When Ru7Mo3 (P-6m2) is calculated with PET-OMat-S (machine-learned potential), the bulk modulus is 270 GPa.
We ran DFT-HSE06 on HfTiPd<sub>2</sub>Ge<sub>4</sub> (P4mm) and found that its bulk modulus is 132 GPa.
When CoPtF6 (P-31c) is calculated with DFT-PBEsol, the bulk modulus is 69 GPa.
We ran PET-OMat-S (machine-learned potential) on CrPt<sub>7</sub> (Fm-3m) and found that its bulk modulus is 195 GPa.
When Zr<sub>2</sub>Pt<sub>3</sub> (I4/mmm) is calculated with PET-MAD-S 1.6 (machine-learned potential), the bulk modulus is 146 GPa.
When MgZnPt<sub>3</sub>Si (R3m) is calculated with PET-OMAD-S (machine-learned potential), the bulk modulus is 168 GPa.
We ran DFT-PBEsol on Ca<sub>3</sub>ScPt<sub>4</sub> (P4/mmm) and found that its bulk modulus is 90 GPa.
When CuGa<sub>2</sub>Te<sub>4</sub> (I-42m) (started as I-42m) is calculated with PET-OMAD-S (machine-learned potential), the bulk modulus is 35 GPa.
When Th2NAsO (P1) is calculated with MACE-MPA-0+D3(BJ) (machine-learned potential), the bulk modulus is 124 GPa.
When ε-Fe is calculated with MEAM (force field), the bulk modulus is 174 GPa. In experiments on Fe (bcc, Im-3m), the bulk modulus is 169.8 GPa.
When VNiSi<sub>3</sub> (P2/m) is calculated with MACE-MPA-0 (machine-learned potential), the bulk modulus is 112 GPa.
We ran DFT-r2SCAN on HfZrNiCo (F-43m) (on the lattice of HfZrRuCo) and found that its bulk modulus is 124 GPa.
When Pt8Al (I4/mmm) is calculated with GFN1-xTB (tight binding), the bulk modulus is 181 GPa.
We ran DFT-HSE06 on Mg4MnSe4Te (I-4) and found that its bulk modulus is 47 GPa.
When TiMo2 (P63/mmc) is calculated with DFT-PBEsol, the bulk modulus is 208 GPa.
When In4AlAsSb4 (R3m) is calculated with PET-OMAD-S (machine-learned potential), the bulk modulus is 46 GPa.